## a single Co adatom on Cu(100) under 3% of biaxial compression
r2SCAN+rVV10 results
shortest interatomic distance to Cu at the equilibrium adsorption site (lowest in energy): 2.41 Å
vertical adatom height in the most favourable adsorption site, referenced to the clean surface's outermost atom: 1.68 Å
Bader charge at the most stable site: 0.16 e
Hirshfeld spin moment (absolute value) of the adsorbed atom at its global-minimum adsorption site: 2.13 Bohr magnetons